Computed values

We ran MS-PBEl on Sr3Ga2SnGe (Imm2) and found that its DOS within ~0.2 eV of E<sub>F</sub> is 0.289 states/eV per atom.